Calculated properties

1. TaTiCN (R3m, No. 160), sulfur dopant on a carbon site, 1 in every 7 substituted: RPBE (remark: doubtful: it includes the strain energy of another functional's geometry) substitution energy E_sub 1.72 eV
2. Ta₂SSe₃ (P3m1, No. 156), iodine dopant on a selenium site (site 3 of 3), 1 in every 12 substituted: r2SCAN meta-GGA (remark: doubtful: it includes the strain energy of another functional's geometry) substitution energy E_sub 0.11 eV
3. TiW₂HfO₈ (Cmmm, No. 65), fluorine dopant on an oxygen site (next to 1 Hf and 2 W), 1 in every 16 substituted: DFT (PBEsol) substitution energy E_sub 0.02 eV
4. KLaTi2O6 (P4/mmm), Ba substituting for La, 1 in 4: DFT (PBEsol) substitution energy E_sub 3.75 eV
5. SiGe₃O₈ (C2, No. 5), aluminum dopant on a silicon site, 1 in every 4 substituted: r2SCAN meta-GGA (remark: doubtful: it includes the strain energy of another functional's geometry) substitution energy E_sub 2.84 eV
6. Ge₃Si₅ (R3m, No. 160), gallium dopant on a silicon site (site 2 of 5), 1 in every 20 substituted: DFT (PBEsol) substitution energy E_sub 0.39 eV
7. Mo (Im-3m), Ni substituting for Mo, 1 in 32: DFT (PBE) (remark: doubtful) substitution energy E_sub 0.75 eV
8. HfSrSb₂ (R-3m, No. 166), germanium dopant on an antimony site, 1 in every 14 substituted: DFT-LDA (remark: doubtful: it includes the strain energy of another functional's geometry) substitution energy E_sub 0.63 eV